DFT results

tetragonal Ti3MnNi12H4 (space group P4/mmm, #123); r2SCAN; formation energy from the elements -0.3 eV per atom
ZrTeSe2 (space group P21/m), temperature: 300; r2SCAN+rVV10 (remark: without scattering by electrons); maximum directional lattice thermal conductivity at 300 K from the Boltzmann transport equation with r2SCAN 7.28 W/(m K); isotope-pure κ_ph at T = 300 K, averaged over directions (BTE, r2SCAN) 4.36 W/(m K); a-axis lattice thermal conductivity at 300 K (r2SCAN, phonon BTE) 4.54 W/(m K); lattice thermal cond. κ_latt ∥ b (T = 300 K, r2SCAN, Boltzmann eq.) 7.28 W/(m K); phonon thermal conductivity along the c axis at 300 K from r2SCAN Boltzmann transport calculations 1.12 W/(m K)